First-principles data

HSE06 predicts that Sn(SO3)2 [P21/c] has a high-frequency dielectric constant of 2.93, a refractive index of 1.71, a birefringence magnitude of 0.112, a normal-incidence reflectance below the band gap of 0.069 and an electronic contribution to the polarizability of 12.0 Å³ per formula unit.

HSE06 gives ZnNi2F6 [P42/mnm] a high-frequency dielectric constant of 2.40, a refractive index of 1.55, a birefringence magnitude of 0.035, a normal-incidence reflectance below the band gap of 0.046 and an electronic contribution to the polarizability of 7.70 Å³ per formula unit.

r2SCAN and r2SCAN+rVV10 predicts that ZrP2S7 [Fddd] has a high-frequency dielectric constant of 5.40, an ionic permittivity of 2.21, a refractive index of 2.32, a birefringence magnitude of 0.367, a normal-incidence reflectance below the band gap of 0.159 and an electronic contribution to the polarizability of 34.0 Å³ per formula unit.

HSE06 predicts that YSbO4 [C2/c] has a high-frequency dielectric constant of 3.86, a refractive index of 1.96, a birefringence magnitude of 0.090, a normal-incidence reflectance below the band gap of 0.106 and an electronic contribution to the polarizability of 8.67 Å³ per formula unit.

HSE06 gives AgAuF6 [R-3] a high-frequency dielectric constant of 7.29, a refractive index of 2.70, a birefringence magnitude of 0.093, a normal-incidence reflectance below the band gap of 0.211 and an electronic contribution to the polarizability of 21.8 Å³ per formula unit.

r2SCAN+U and HSE06 gives BaFeSn2F8 [P-1] a high-frequency dielectric constant of 2.86, an ionic permittivity of 11.2, a refractive index of 1.69, a birefringence magnitude of 0.066, a normal-incidence reflectance below the band gap of 0.066 and an electronic contribution to the polarizability of 17.8 Å³ per formula unit.

HSE06 gives Mg2Sn2As3P [C2] a high-frequency dielectric constant of 8.85, a refractive index of 2.98, a birefringence magnitude of 0.107, a normal-incidence reflectance below the band gap of 0.247 and an electronic contribution to the polarizability of 36.9 Å³ per formula unit.

HSE06 gives Cr3V(PO4)6 [P1] a high-frequency dielectric constant of 5.30, a refractive index of 2.30, a birefringence magnitude of 0.219, a normal-incidence reflectance below the band gap of 0.156 and an electronic contribution to the polarizability of 58.8 Å³ per formula unit.

HSE06 predicts that Sc2Zr5O13 [R3] has a high-frequency dielectric constant of 4.52, a refractive index of 2.13, a birefringence magnitude of 0.008, a normal-incidence reflectance below the band gap of 0.130 and an electronic contribution to the polarizability of 29.6 Å³ per formula unit.

r2SCAN predicts that HfZrO4 [I41/a] has a high-frequency dielectric constant of 4.90, an ionic permittivity of 69.3, a refractive index of 2.21, a birefringence magnitude of 0.120, a normal-incidence reflectance below the band gap of 0.143 and an electronic contribution to the polarizability of 9.06 Å³ per formula unit.

r2SCAN+rVV10 and HSE06 gives EuIBr [Pnma] a high-frequency dielectric constant of 4.37, an ionic permittivity of 5.80, a refractive index of 2.09, a birefringence magnitude of 0.005, a normal-incidence reflectance below the band gap of 0.125 and an electronic contribution to the polarizability of 12.1 Å³ per formula unit.

HSE06 predicts that NaNi(SO4)F·2H2O [P21/m] has a high-frequency dielectric constant of 2.38, a refractive index of 1.54, a birefringence magnitude of 0.042, a normal-incidence reflectance below the band gap of 0.046 and an electronic contribution to the polarizability of 10.0 Å³ per formula unit.

HSE06 predicts that AlCr2VO6 [R3] has a high-frequency dielectric constant of 4.76, a refractive index of 2.18, a birefringence magnitude of 0.014, a normal-incidence reflectance below the band gap of 0.138 and an electronic contribution to the polarizability of 12.6 Å³ per formula unit.

r2SCAN and r2SCAN+rVV10 gives Ba6Te3Se2S [C2/m] a high-frequency dielectric constant of 5.09, an ionic permittivity of 6.85, a refractive index of 2.26, a birefringence magnitude of 0.007, a normal-incidence reflectance below the band gap of 0.149 and an electronic contribution to the polarizability of 64.2 Å³ per formula unit.

HSE06 predicts that BaLaCuO3 [Cmcm] has a high-frequency dielectric constant of 3.91, a refractive index of 1.98, a birefringence magnitude of 0.110, a normal-incidence reflectance below the band gap of 0.108 and an electronic contribution to the polarizability of 13.4 Å³ per formula unit.

HSE06 gives Ag2ZnGeS4 [Pmn21] a high-frequency dielectric constant of 5.75, a refractive index of 2.40, a birefringence magnitude of 0.091, a normal-incidence reflectance below the band gap of 0.169 and an electronic contribution to the polarizability of 25.1 Å³ per formula unit.

HSE06 gives YB3O6 [Ibam] a high-frequency dielectric constant of 2.97, a refractive index of 1.72, a birefringence magnitude of 0.044, a normal-incidence reflectance below the band gap of 0.071 and an electronic contribution to the polarizability of 9.27 Å³ per formula unit.

r2SCAN predicts that CsIOF4 [Pnma] has a high-frequency dielectric constant of 2.23, an ionic permittivity of 3.17, a refractive index of 1.49, a birefringence magnitude of 0.023, a normal-incidence reflectance below the band gap of 0.039 and an electronic contribution to the polarizability of 10.0 Å³ per formula unit.

HSE06 gives Ca2VWO6 [P21/c] a high-frequency dielectric constant of 6.98, a refractive index of 2.64, a birefringence magnitude of 0.078, a normal-incidence reflectance below the band gap of 0.203 and an electronic contribution to the polarizability of 18.5 Å³ per formula unit.

r2SCAN+U and HSE06 predicts that CaGe2VO7 [C2] has a high-frequency dielectric constant of 3.84, an ionic permittivity of 12.5, a refractive index of 1.96, a birefringence magnitude of 0.050, a normal-incidence reflectance below the band gap of 0.105 and an electronic contribution to the polarizability of 15.5 Å³ per formula unit.

r2SCAN predicts that CaNbO4 [P-1] has a high-frequency dielectric constant of 3.76, an ionic permittivity of 6.95, a refractive index of 1.94, a birefringence magnitude of 0.237, a normal-incidence reflectance below the band gap of 0.102 and an electronic contribution to the polarizability of 9.69 Å³ per formula unit.

r2SCAN and r2SCAN+rVV10 gives SnBS3 [P21/c] a high-frequency dielectric constant of 7.18, an ionic permittivity of 11.5, a refractive index of 2.68, a birefringence magnitude of 0.470, a normal-incidence reflectance below the band gap of 0.208 and an electronic contribution to the polarizability of 16.8 Å³ per formula unit.

r2SCAN+U and HSE06 predicts that KCr3O8 [C2/m] has a high-frequency dielectric constant of 3.62, an ionic permittivity of 3.71, a refractive index of 1.90, a birefringence magnitude of 0.243, a normal-incidence reflectance below the band gap of 0.097 and an electronic contribution to the polarizability of 19.8 Å³ per formula unit.

HSE06 predicts that FeAl2 [Fddd] has a high-frequency dielectric constant of 33.6, a refractive index of 5.80, a birefringence magnitude of 0.625, a normal-incidence reflectance below the band gap of 0.498 and an electronic contribution to the polarizability of 8.55 Å³ per formula unit. In experiments on FeAl2 (P-1), the refractive index is 1.74 (at 515 nm, interference layer reflectometry).